Simulation summary

A tantalum atom occupying a molybdenum lattice site (TaMo) in rhombohedral strontium molybdenum oxide Sr3MoO6 (R-3, rhombohedral) was studied in the study of a defect (r²SCAN, against HSE06's band edges, with one trapped carrier's self-interaction removed), where its ΔE_f of the defect at midgap under optimal growth conditions for its formation equals 0.42 eV.

A copper atom occupying a magnesium lattice site (CuMg) in tetragonal MgCdSi2As4 (I-4, tetragonal) was studied in the study of a defect (r²SCAN, against HSE06's band edges, with one trapped carrier's self-interaction removed), where its ΔE_f of the defect at midgap under optimal growth conditions for its formation equals 0.23 eV and its formation energy of the defect on its preferred site (Fermi level at midgap, most favourable chemical potentials) equals 0.23 eV.

A niobium atom occupying a tellurium lattice site (NbTe) in rhombohedral gallium telluride Ga7Te10 (R32, rhombohedral) was studied in the study of a defect (r²SCAN+rVV10, against HSE06's band edges), where its ΔE_f of the defect at midgap under optimal growth conditions for its formation equals 4.00 eV.

Within the study of a defect (r²SCAN, against HSE06's band edges, with one trapped carrier's self-interaction removed), W on V's site in GaVO4 (I-4) is found to have a ΔE_f of the defect at midgap under optimal growth conditions for its formation of 0.44 eV.

Within the study of a defect (r²SCAN+rVV10, against HSE06's band edges), interstitial Se in In8SbAs7 (F-43m) is found to have a ΔE_f of the defect at midgap under optimal growth conditions for its formation of 2.36 eV and a formation energy of the interstitial with the Fermi level at midgap, referenced to the pure element of 1.46 eV.

Copper in an interstitial position (Cu_{i}) in trigonal barium calcium oxide Ba2CaO3 (P-3m1, trigonal) was studied in the study of a defect (r²SCAN, against HSE06's band edges), where its ΔE_f of the defect at midgap under optimal growth conditions for its formation equals 1.73 eV and its formation energy of the interstitial with the Fermi level at midgap, referenced to the pure element equals 1.73 eV.

A germanium atom occupying a tellurium lattice site (GeTe) in tetragonal silver cadmium aluminum telluride AgCd2AlTe4 (I-42m, tetragonal) was studied in the study of a defect (r²SCAN+rVV10, against HSE06's band edges), where its ΔE_f of the defect at midgap under optimal growth conditions for its formation equals 2.27 eV.

A germanium atom occupying an oxygen lattice site (GeO) in moganite (SiO2) was studied in the study of a defect (r²SCAN, against HSE06's band edges), where its ΔE_f of the defect at midgap under optimal growth conditions for its formation equals 4.08 eV.

Within the study of a defect (r²SCAN, against HSE06's band edges), nitrogen in an interstitial position (N_{i}) in rhombohedral HgCdSeS (R3m, rhombohedral) is found to have a ΔE_f of the defect at midgap under optimal growth conditions for its formation of 4.25 eV and a formation energy of the interstitial with the Fermi level at midgap, referenced to the pure element of 3.22 eV.

Zinc in an interstitial position (Zn_{i}) in tetragonal SrSbSe2F (P4/nmm, tetragonal) was studied in the study of a defect (r²SCAN+rVV10, against HSE06's band edges), where its ΔE_f of the defect at midgap under optimal growth conditions for its formation equals 0.34 eV and its formation energy of the interstitial with the Fermi level at midgap, referenced to the pure element equals -0.82 eV.

A molybdenum atom occupying a tantalum lattice site (MoTa) in rhombohedral lithium tantalum niobium oxide Li4Ta3NbO12 (R3, rhombohedral) was studied in the study of a defect (r²SCAN, against HSE06's band edges), where its ΔE_f of the defect at midgap under optimal growth conditions for its formation equals -0.48 eV.

Within the study of a defect (r²SCAN, against HSE06's band edges), a vacancy on the bismuth sublattice (VBi) in rhombohedral yttrium bismuth oxide YBiO3 (R3c, rhombohedral) is found to have a ΔE_f of the defect at midgap under optimal growth conditions for its formation of 0.24 eV.

Within the study of a defect (r²SCAN+rVV10, against HSE06's band edges), an arsenic atom occupying a sulfur lattice site (AsS) in monoclinic N2SeS2O2 (C2/c, monoclinic) is found to have a ΔE_f of the defect at midgap under optimal growth conditions for its formation of 2.68 eV.

Within the study of a defect (r²SCAN+rVV10, against HSE06's band edges), a germanium atom occupying a selenium lattice site (GeSe) in beta-InSe is found to have a ΔE_f of the defect at midgap under optimal growth conditions for its formation of 1.65 eV.

Within the study of a defect (r²SCAN, against HSE06's band edges, with one trapped carrier's self-interaction removed), interstitial Si in Ga4SnO8 (C2/m) is found to have a ΔE_f of the defect at midgap under optimal growth conditions for its formation of 1.26 eV and a formation energy of the interstitial with the Fermi level at midgap, referenced to the pure element of -2.20 eV.

Aluminum in an interstitial position (Al_{i}) in fergusonite LuNbO4 was studied in the study of a defect (r²SCAN, against HSE06's band edges), where its ΔE_f of the defect at midgap under optimal growth conditions for its formation equals -0.38 eV and its formation energy of the interstitial with the Fermi level at midgap, referenced to the pure element equals -2.35 eV.

Within the study of a defect (r²SCAN+rVV10, against HSE06's band edges), a silver atom occupying a cadmium lattice site (AgCd) in tetragonal Cd2TeSe (P-4m2, tetragonal) is found to have a ΔE_f of the defect at midgap under optimal growth conditions for its formation of 0.62 eV.

Within the study of a defect (r²SCAN, against HSE06's band edges), hydrogen in an interstitial position (H_{i}) in wurtzite ZnO (P6_3mc, hexagonal) is found to have a ΔE_f of the defect at midgap under optimal growth conditions for its formation of 0.64 eV.

P on Si's site in open-framework Si (Si24) (Cmcm) was studied in the study of a defect (r²SCAN, against HSE06's band edges), where its ΔE_f of the defect at midgap under optimal growth conditions for its formation equals 0.23 eV and its formation energy of the defect on its preferred site (Fermi level at midgap, most favourable chemical potentials) equals 0.23 eV.

A gallium atom occupying a germanium lattice site (GaGe) in orthorhombic GeSe2 (Fdd2, orthorhombic) was studied in the study of a defect (r²SCAN+rVV10, against HSE06's band edges, with one trapped carrier's self-interaction removed), where its ΔE_f of the defect at midgap under optimal growth conditions for its formation equals 0.34 eV and its formation energy of the defect on its preferred site (Fermi level at midgap, most favourable chemical potentials) equals 0.34 eV.

Within the study of a defect (r²SCAN, against HSE06's band edges), a copper atom occupying a titanium lattice site (CuTi) in monoclinic strontium titanium oxide Sr2Ti3O8 (C2/m, monoclinic) is found to have a ΔE_f of the defect at midgap under optimal growth conditions for its formation of 1.59 eV and a formation energy of the defect on its preferred site (Fermi level at midgap, most favourable chemical potentials) of 1.26 eV.

Within the study of a defect (r²SCAN+rVV10, against HSE06's band edges), nickel in an interstitial position (Ni_{i}) in tetragonal magnesium zinc tin arsenide MgZnSn2As4 (I-4, tetragonal) is found to have a ΔE_f of the defect at midgap under optimal growth conditions for its formation of 1.71 eV and a formation energy of the interstitial with the Fermi level at midgap, referenced to the pure element of 1.18 eV.

A titanium atom occupying a tantalum lattice site (TiTa) in M'-type YTaO4 was studied in the study of a defect (r²SCAN, against HSE06's band edges), where its ΔE_f of the defect at midgap under optimal growth conditions for its formation equals -0.15 eV.

Within the study of a defect (r²SCAN, against HSE06's band edges, with one trapped carrier's self-interaction removed), Cd on Ga's site in GaAl7N8 (Cm) is found to have a ΔE_f of the defect at midgap under optimal growth conditions for its formation of 2.96 eV.